Q: What does ωB97M-V//ωB97X-D3(BJ) give for the dissociative (e,2e) ionization of gas-phase Pt(OH)2 to OH⁺ and neutral Pt(OH) (remark: not checked against measurements; a ground state's spin is unsure)?
A: The thermodynamic threshold energy at 0 K is 16.47 eV.